Q: What does HISS give for vanadium substituting for Zr in monoclinic zirconia (M_tot = 1 μ_B at q = 0, M_tot = 2 μ_B at q = -1) (remark: the carrier changes its orbital on the way; from an extrapolated curve; such barriers missed their lab check, and real ones can be far lower)?
A: The electron capture barrier Eb (classical, CCD, initial charge state q = 0) is 0.89 eV.

Q: What does r2SCAN meta-GGA give for a V_Ge center in alpha-quartz germanium dioxide (spin-polarized, total moment 0 μB at charge state 0 and 1 μB at charge state -1, not the lowest-energy structure but a metastable one at charge state -1) (remark: one charge is never the lowest (negative U); from an extrapolated curve; such barriers missed their lab check, and real ones can be far lower)?
A: The electron capture barrier Eb (classical, CCD, initial charge state q = 0) is 0.33 eV, the Marcus barrier for conduction-band electron capture by the 0 charge state is 0.30 eV and the Marcus-theory energy barrier to hole capture, initial charge -1 is 0.87 eV.

Q: What does DD-r2SCAN give for the Zn_Ga-V_Ga associate in IGZO (InGaZnO4) (space group P2/m) (cation-ordered structure, total magnetic moment 1 μB for q = -1 and 0 μB for q = -2) (remark: one charge is never the lowest (negative U); the spin is unsure; the pair isn't bound at some charges; one vibration describes it poorly; from an extrapolated curve; such barriers missed their lab check, and real ones can be far lower)?
A: The classical hole capture barrier at charge -2 from the configuration coordinate diagram is 0.36 eV.

Task: estimate the HISS result for Sb on Cd's site in zinc-blende CdTe (space group F-43m) (net spin 0 μB at charge +1 and 1 μB at charge 0) (remark: one vibration describes it poorly; such barriers missed their lab check, and real ones can be far lower).
Answer: electron capture barrier Eb (classical, CCD, initial charge state q = +1) 0.06 eV

Q: What does r2SCAN meta-GGA give for a Hg_Al center in α-alumina (M_tot = 1 μ_B at q = +2, M_tot = 2 μ_B at q = +1) (remark: one charge would lose its carrier to a band; such barriers missed their lab check, and real ones can be far lower)?
A: The classical hole capture barrier at charge +1 from the configuration coordinate diagram is 0.23 eV.

Task: estimate the HSE06 hybrid DFT result for a V_Al center in rhombohedral perovskite lanthanum aluminate (M_tot = 1 μ_B at q = 0, M_tot = 0 μ_B at q = -1) (remark: the same atoms are lower as another defect; one charge is never the lowest (negative U); such barriers missed their lab check, and real ones can be far lower).
Answer: electron capture barrier Eb (classical, CCD, initial charge state q = 0) 2.12 eV

Task: estimate the r2SCAN meta-GGA result for the Ti_Ga-V_O associate in monoclinic gallium oxide (CN(Ga site) = 6 O at 2.00 Å on average, CN(O site) = 3 Ga at 1.87 Å on average, total moment 1 μ_B in the +2 charge state and 0 μ_B in the +1 charge state, using the metastable structure of the +2 charge state) (remark: one charge is never the lowest (negative U); the pair isn't bound at some charges; the host also self-traps holes; such barriers missed their lab check, and real ones can be far lower).
Answer: classical hole capture barrier at charge +1 from the configuration coordinate diagram 0.03 eV and Marcus-theory energy barrier to hole capture, initial charge +1 0.03 eV

Q: What does HISS give for a Mo_Ga center in gallium arsenide (GaAs) (M_tot = 1 μ_B at q = 0, M_tot = 0 μ_B at q = -1) (remark: the spin is unsure; such barriers missed their lab check, and real ones can be far lower)?
A: The electron capture barrier Eb (classical, CCD, initial charge state q = 0) is 0.12 eV and the Marcus barrier for conduction-band electron capture by the 0 charge state is 0.12 eV.